In4TeSe2S (Fmm2, #42), -2% (001) biaxial strain / PET-OMAD-S (machine-learned potential) / ΔE vs. the undeformed cell 4.565 meV per atom / average in-plane stress (tensile positive) -1.381 GPa
Ba2ScSbO6 (P4/mmm, #123), P4/mmm ordering, 67% unlike pairs / DFT-PBE / density ρ 6.227 g cm⁻³ / average distance from each atom to its closest neighbor 2.206 angstrom; vs measured: Ba2ScSbO6 (tetragonal): density 6.54 g/cm³
sodium orthogermanate (P-1, #2) / PBE0@PBE / calculated E_gap 5.37 eV
Sc2Ge2Te5 (P-3m1, #164) / DFT (LDA) / calculated E_gap 0.44 eV
SnSi7C8 (Pm, #6), applied [010]–[001] shear of +4.5% / DFT-r2SCAN / ΔE vs. the undeformed cell 10.32 meV per atom / σ_shear 6.673 GPa
HfSi5N8 (R-3m, #166) / MACE-MPA-0 (machine-learned potential) / G_Hill 203.3 GPa / E_Hill 485.2 GPa / c11 565.4 GPa / c12 135.4 GPa / c13 105.7 GPa / c33 549.0 GPa
Mg2SiSe6S, 2D form, biaxially strained in plane by -1.5% / DFT-PBE (remark: doubtful: the cells may differ in a second way, such as a distortion that only some of them made, so their differences needn't come from the stated change) / average distance from each atom to its closest neighbor 2.350 angstrom / thickness t measured between outermost atomic centres 3.433 angstrom / shortest bond length from Si to its first coordination sphere 2.253 angstrom / d_max from Si to its first coordination shell 2.352 angstrom
BiI (Fm-3m) / r2SCAN+D3(BJ) / electronic density of states near the Fermi level (within about 0.2 eV) 0.802 states/eV per atom / Fermi-surface average of vF 11.03 10⁵ m/s / total-energy difference E − E_C2/m 665.2 meV per atom